First-principles data

| compound | symmetry | case | functional | remark | result |
|---|---|---|---|---|---|
| Si | Fd-3m, #227 | F interstitial at the 30° Shockley partial dislocation, Burgers vector 1/6⟨112⟩, line along ⟨110⟩, glide plane (111), core structure: glide set, with its core atoms paired along the line, one defect per 15.4 Å of line | r2SCAN meta-GGA | not checked against measurements | charge transition level ε(+1/-1) at the dislocation core, relative to the bulk VBM 0.27 eV; +1/-1 charge-state transition energy in the bulk crystal, away from the dislocation, referenced to the bulk valence band edge 0.56 eV |
| GaAs | F-43m, #216 | substitutional As on the Ga site at the Ga-core 90° Shockley partial, Burgers vector 1/6⟨112⟩, line along ⟨110⟩, glide plane (111), core structure: glide set, with the double-period reconstruction, one defect per 16.0 Å of line | r2SCAN meta-GGA | not checked against measurements; includes the potential of a charged line, which depends on the cell | charge transition level ε(+2/+1) at the dislocation core, relative to the bulk VBM 0.59 eV |